We ran HSE on the complex formed by interstitial hydrogen and a lanthanum monovacancy in A-lanthanum sesquioxide (most stable configuration of each charge state) (remark: the pair may not be bound; not checked against measurements) and found that its trap level E_t − E_v (2-/4-) is 4.14 eV.

We ran HSE on hexagonal Laves phase Be₂Re (crystal structure from r2SCAN) and found that its resistivity–mean free path product for transport along a, constant-λ approximation is 10.9 ×10⁻¹⁶ Ω m², its resistivity–mean free path product for transport along c, constant-λ approximation is 7.50 ×10⁻¹⁶ Ω m² and its constant-mean-free-path ρλ (harmonic mean over the three principal axes) is 9.47 ×10⁻¹⁶ Ω m².

When an O atom (bonded to 3 In and 1 Ga; 2.99 Å from the defect) at an O vacancy (charge +2; the missing O was bonded to 2 In and 2 Ga; nearest metals Ga at 2.2 Å, In at 2.6 Å, In at 2.7 Å, Ga at 2.7 Å and Ga at 3.4 Å) in amorphous In-Ga oxide (In:Ga = 2:1) is calculated with HSE06 on r2SCAN geometries (remark: such values missed their lab check; a learned potential made the glass), the ¹⁷O quadrupole coupling C_Q (eQV_zz/h) is 1.51 MHz.

We ran rev-vdW-DF2 with HSE06 band edges on interstitial tantalum in beta-gallium sesquioxide (μ_i = μ_i(pure element) for every species) (remark: a lower state may be missing; an unsure finite-size correction; not checked against measurements) and found that its defect formation energy E^f for a mid-gap Fermi level is -1.38 eV and its most stable charge state with the Fermi level at midgap is 5 e.

When the gas-phase reaction TaCl4(OCH2CF3) → TaCl4 + OCH2CF3 is calculated with a collision-limit estimate on PBE0-D3(BJ) (remark: not checked against measurements), the log10 of the upper limit to the high-pressure-limit rate constant (s⁻¹) at 200 °C is -20.8, the log10 of the upper limit to the high-pressure-limit rate constant (s⁻¹) at 300 °C is -13.6 and the log10 of the upper limit to the high-pressure-limit rate constant (s⁻¹) at 400 °C is -8.6.

When a Zn atom (bonded to 4 O at 1.94 to 2.06 Å) in amorphous indium gallium zinc oxide with an atomic ratio of In:Ga:Zn = 1:3:2 (defect-free, melt-quenched sample 1) is calculated with LAK on r2SCAN geometries (remark: such values missed their lab check; a learned potential made the glass), the ⁶⁷Zn quadrupole coupling constant (C_Q) is 19.3 MHz.

We ran HSE on N on O's site in amorphous InGaZnO4 of low density (5.24 g/cm³) (at an O site originally bonded to Ga at 1.82 Å, Zn at 1.90 Å, In at 2.11 Å) (remark: a learned potential made the glass; not checked against measurements, and a related check on crystals missed; one site in one model; includes a lasting rearrangement of the glass) and found that its reaction energy ΔE for V_O (charge 0) + ½N₂ → filled site (charge -1) with E_F at the conduction band minimum (negative if favourable) is 0.26 eV and its reaction energy ΔE for V_O (charge +2) + ½N₂ → filled site (charge -1) with E_F at the conduction band minimum (negative if favourable) is -0.70 eV.

When the gas-phase reaction MnCp(C2Me2)(CO)2 → MnCp(C2Me2)(CO) + CO (C2Me2: 2-butyne) is calculated with a collision-limit estimate on r2SCAN-D4//PBE0-D3(BJ) (remark: not checked against measurements; a ground state's spin is unsure), the log10 of the upper limit to the high-pressure-limit rate constant (s⁻¹) at 200 °C is 2.0, the log10 of the upper limit to the high-pressure-limit rate constant (s⁻¹) at 300 °C is 5.1 and the log10 of the upper limit to the high-pressure-limit rate constant (s⁻¹) at 400 °C is 7.2.

We ran r2SCAN+rVV10 on the removal of one surface atom as H2O(g) on reconstructed fluorinated rutile TiO₂(110) surface with terminal and bridging F, after adsorption of 1.7 HF/nm² (1.15 nm² surface cell) (remark: not checked against measurements; a rebuilt layer, which a real surface needn't reach; an upper bound; sensitive to the slab's thickness) and found that its E_rem, lowest value among the sites found, any ligands sourced from the surface is 1.90 eV.

We ran rev-vdW-DF2 on solid Al(C3H9As)Cl3 (C3H9As has SMILES C[As](C)C) (P21/m molecular solid, 2 f.u. in each primitive cell, hypothetical packing borrowed from the analogous gallium compound) and found that its density is 1.794 g cm⁻³, its unit cell dimension along the unique axis is 10.113 angstrom and its Γ-point frequency of the lowest optical branch is 41 cm⁻¹.

We ran r²SCAN on aluminium (Al) in No. 225 (tensile loading in the [110] direction, uniaxial stress state) and found that its small-strain Young's modulus is 117 GPa.

We ran r2SCAN+rVV10 on the reaction Mo(NtBu)2(NMe2)2 → Mo(NtBu)(NMe2)2* + NtBu* (Mo(NtBu)2(NMe2)2 = bis(tert-butylimido)bis(dimethylamido)molybdenum) at a full inhibitor layer of butanal (bound by butanal → C4H7O* + ½ H2; 5.9 per nm²) on clean Mo(110) (1.54 nm² supercell) (remark: not checked against measurements; a structure isn't fully relaxed; a surface atom is drawn up, over an unknown barrier; from a constrained structure, not a true saddle; its electronic state is in doubt; the inhibitors move aside, over an unknown barrier) and found that its saddle-point energy relative to the isolated reactants is 5.46 eV, its reaction barrier from the adsorbed state is 6.15 eV and its change in transition-state energy on inhibition, inhibited minus uninhibited, most favourable site on each surface is 10.28 eV.

When an In atom (with a share of the trapped electrons; neighbours O at 2.15, 2.19, 2.23, 2.36 and 2.64 Å; nearest metal In at 3.07 Å; 3.87 Å from the defect) at interstitial H (charge -1; as a hydroxyl; nearest metals Ga at 2.5 Å, Ga at 2.6 Å, In at 2.8 Å, Ga at 3.1 Å and Ga at 3.1 Å) in amorphous In-Ga-Zn oxide (In:Ga:Zn = 2:1:1) is calculated with r2SCAN ΔSCF (remark: not checked against measurements; a learned potential made the glass; it may ionize in a larger cell; metals trap two of the electrons, and in HSE06 such forms are almost never as stable as charge +1; includes a lasting rearrangement of the glass; without the cell's charged background, about 0.2 eV higher per unit of positive charge), the E_B(In 3d) − ⟨E_B(In 3d, defect-free film)⟩ is -0.44 eV.

We ran r²SCAN on wurtzite GaN containing 33.3 at.% lutetium relative to total cations ((0001) film, -2% biaxial strain, one Ga₃₂Lu₁₆N₄₈ SQS) (remark: not checked against measurements) and found that its a-axis length is 3.298 angstrom and its lattice constant c is 5.387 angstrom.

We ran PBEsol at r2SCAN's lattice on the complex formed by interstitial hydrogen and an oxygen monovacancy in ordered Hf₀.₅Zr₀.₅O₂ in No. 7 (polar orthorhombic phase, Hf and Zr in alternate (001) planes, charge +1, at a 3-fold site of O, C1 symmetry, local vibrational mode: the highest of 3) (remark: the H fills the vacancy; the structure may be metastable in r2SCAN) and found that its harmonic frequency is 1251 cm⁻¹.

When tricarbonyl(2,3-dimethylbutadiene)ruthenium adsorbed on a-Al₂O₃ with a surface OH coverage of 7.2 per nm² (1.11 nm² supercell) is calculated with transition-state theory on rev-vdW-DF2//r2SCAN+rVV10 (remark: not checked against measurements; one patch of a glass that a learned potential made; the slab has a lower form), the Arrhenius activation energy for molecular desorption (250 °C) is 0.74 eV, the log10 k_des (k_des in s⁻¹) for desorption of the intact molecule at 150 °C is 9.4, the log10 k_des (k_des in s⁻¹) for desorption of the intact molecule at 250 °C is 11.1, the log10 k_des (k_des in s⁻¹) for desorption of the intact molecule at 350 °C is 12.2 and the log10 k_des (k_des in s⁻¹) for desorption of the intact molecule at 450 °C is 13.0.

We ran ωB97M-V without VV10//ωB97X-D3(BJ) on gaseous TiMeF (name: fluoro(methyl)titanium) (remark: not checked against measurements) and found that its mean static electronic polarizability ⟨α⟩ is 10.2 Å^3.

We ran r2SCAN+rVV10//rev-vdW-DF2 on SiH₃Cl on the Si-terminated TiSi₂(111) slab (Strukturbericht C54, initial Cl adatom density 10.3 per nm²) (surface cell area 1.36 nm²) (remark: the same calculation in rev-vdW-DF2 missed its lab check on clean surfaces; the surface itself rearranges; the layer rearranges into a lower form than its reference; the layer has a lower arrangement that the search missed; may include a further rebuilding of the surface) and found that its binding energy to the surface (negative if bound) is -0.36 eV.

When a surface O atom (bonded to H and Si, and to Hf of the adsorbate; level with the adsorbate-free surface's top heavy atom) beside the adsorbed product of the step O-Hf(NEt2)3* → O-Hf(NEt2)(NEtCHMe)* + HNEt2 (earlier: Hf(NEt2)4 binds at O-H and loses NEt2 as HNEt2) on α-cristobalite SiO₂(101) surface with 4.9 single silanol groups per nm² (adsorbed at a surface density of 0.61 × 10¹⁴ per cm²) is calculated with r2SCAN on r2SCAN+rVV10 geometries (remark: the product may have lower forms), the ground-state Bader charge of O is -1.47 e and the Bader charge of O with the core hole (hole charge included) is -0.91 e.

We ran HSE06-D3(BJ)//r2SCAN+rVV10 on the etch step (*Ge)2(*SiCl)SiCl + Cl(g) → (*Ge)2SiCl2 + *SiCl• (Cl• breaking the Si-Si dimer bond; Ge in place of two of the site's Si neighbours) on dimer-reconstructed Si(100)-(2×1) surface with each dimer atom capped by one Cl (1.18 nm² surface cell) (remark: this method missed its lab check on barriers; a structure isn't fully relaxed; its electronic state is in doubt; other bonds change too; semilocal DFT tends to lower or remove radicals' barriers; the etchant has already bound at the start; the path was followed in a higher electronic state; the saddle may be that of another motion) and found that its activation barrier from an intermediate is 0.62 eV and its max_(i<j) (E_j − E_i) along the reaction path is 0.62 eV.

We ran rev-vdW-DF2 on CFO* dissociation to CF* + O* at the (211) surface of iridium and found that its O-C bond length in the transition state (breaking bond) is 2.07 angstrom, its magnitude of the imaginary vibrational wavenumber at the saddle point, slab kept rigid is 383 cm⁻¹, its net charge on the adsorbate at the saddle point (Bader partitioning) is -0.84 e and its change in forward activation energy on including zero-point energy is -0.05 eV.

We ran DD-PBE0 on a single F-for-O substitution in an amorphous oxide with cation composition In:Ga:Zn = 4:1:1 (O site with Zn–O = 1.96 Å and In–O = 2.09, 2.14, 2.20 Å before defect formation) (remark: a learned potential made the glass; not checked against measurements; one site in one model) and found that its trap depth E_c − E_t (+/-) is -1.14 eV.

We ran ωB97X-D3(BJ) on gaseous AlCl(OH2)⁺ (doublet, cation of: aquachloroaluminium) and found that its Hirshfeld charge on Al is 0.70 e, its Hirshfeld charge on Cl is -0.10 e, its Hirshfeld charge on the aqua ligand is 0.39 e, its Hirshfeld spin density on Al is 0.84, its Hirshfeld spin density on Cl is 0.10 and its Hirshfeld spin population on the aqua ligand is 0.06.

When the aqueous cleavage of the Si-C bond of Si(OH)3-C2H5 (a cluster model of a low-k film, as made or after a plasma) by OH⁻ (3 further explicit waters, etchant at 1 mol/L, associative path) is calculated with DLPNO-CCSD(T)/CBS//B3LYP-D4 plus ωB97M-V/SMD solvation (remark: this method missed its lab check), the ΔG‡ at 25 °C (maximum rise in G from the reactants or any prior minimum) is 140.2 kJ mol⁻¹ and the log10 of the Eyring rate constant per bond (s⁻¹) at 25 °C and 1 M etchant is -11.8.

We ran r2SCAN+rVV10 on an isolated slab with 8 metal-atom layers built from bulk P21/c HfO₂ in the (1̄01) orientation (clean surface, 2×1 supercell) (remark: not checked against measurements) and found that its average bond length of 2-fold coordinated surface O is 2.01 angstrom, its mean net Bader charge of surface O coordinated to 2 metal atoms is -1.27 e, its average bond length of 3-fold coordinated surface O is 2.11 angstrom and its mean net Bader charge of surface O coordinated to 3 metal atoms is -1.30 e.

When an isolated pair of neutral H and F atoms (lowest electronic state found, positive if the F end is positive) is calculated with scalar-relativistic r2SCAN, the dipole moment with the atoms 0.25 Å apart is -0.87 D, the dipole moment with the atoms 0.3 Å apart is -0.97 D, the dipole moment with the atoms 0.35 Å apart is -1.04 D, the dipole moment with the atoms 0.4 Å apart is -1.10 D, the dipole moment with the atoms 0.45 Å apart is -1.16 D and the dipole moment with the atoms 0.5 Å apart is -1.22 D.

We ran harmonic transition-state theory on r2SCAN+rVV10//rev-vdW-DF2 on the reaction C2H4* → 2 CH2* on Mo/N-terminated β-Mo2N(001) (remark: the same calculation in rev-vdW-DF2 missed its lab check on barriers) and found that its log₁₀ of the forward rate constant k_f (s⁻¹) at 200 °C is -3.7, its log₁₀ of the forward rate constant k_f (s⁻¹) at 300 °C is -0.6, its log₁₀ of the forward rate constant k_f (s⁻¹) at 400 °C is 1.5, its common logarithm of the rate constant of the back reaction in s⁻¹ per site, at 300 °C and unit coverages is -1.7 and its log10 of the probability of reaction per surface impingement from the gas at 300 °C is -2.2.

We ran transition-state theory with Eckart tunneling on PBE0-D3(BJ)//ωB97X-D3(BJ) on the gas-phase reaction HfCl4 + Si(OH)(NH2)3 → Hf(OSi(NH2)3)Cl3 + HCl (second reactant: a molecular model of a silanol on nitride; surface modeled: silicon nitride) (remark: not checked against measurements; another of the model's groups binds in the highest saddle, which may lie too low; overstated, as the saddle lies below the reactants) and found that its common logarithm of the high-pressure limiting rate coefficient in cm³ molecule⁻¹ s⁻¹ at 100 °C is -9.7, its common logarithm of the high-pressure limiting rate coefficient in cm³ molecule⁻¹ s⁻¹ at 200 °C is -10.4, its common logarithm of the high-pressure limiting rate coefficient in cm³ molecule⁻¹ s⁻¹ at 300 °C is -11.4 and its common logarithm of the high-pressure limiting rate coefficient in cm³ molecule⁻¹ s⁻¹ at 400 °C is -12.0.

When the gas-phase ion-pair formation e⁻ + In(allyl)2 → In(allyl)⁺ + allyl⁻ + e⁻ is calculated with ωB97M-V//ωB97X-D3(BJ) (remark: not checked against measurements), the thermochemical threshold E_th(0 K) is 6.71 eV.

When interstitial H in amorphous In-Ga-Zn-O with an In:Ga:Zn atomic ratio of 10:1:1 (q = +1, H attached to an O that binds In at 2.24 Å, 2.28 Å and 2.36 Å, with the second-nearest O 2.29 Å from H) is calculated with r²SCAN (remark: a learned potential made the glass; this method's wavenumbers just missed their lab check), the O-H stretching mode frequency (harmonic) is 3621 cm⁻¹, the length of the O–H bond is 0.974 angstrom and the Bader charge of H is 0.59 e.

We ran HSE06 on r2SCAN geometries on an O atom (bonded to 3 Ga at 1.86 to 1.92 Å) (the highest in coupling of 3 such) in amorphous oxide of Ga and Zn in the atomic ratio 2:1 (defect-free, melt-quenched sample 1) (remark: such values missed their lab check; a learned potential made the glass) and found that its ¹⁷O quadrupole coupling C_Q (eQV_zz/h) is 6.67 MHz.

When ruthenium monoaluminide (RuAl) in No. 221 (under (112)[1̄1̄1] shear, all other stress components relaxed) is calculated with GGA-PBEsol, the shear stress (true) at 21% applied shear strain is 15.9 GPa.